Computed values

We ran HSE12s on anti-ThCr2Si2-type La$_{2}$BiO$_{2}$ and found that its N(E) within ~0.4 eV of E$_{F}$ is 0.147 states/eV per atom.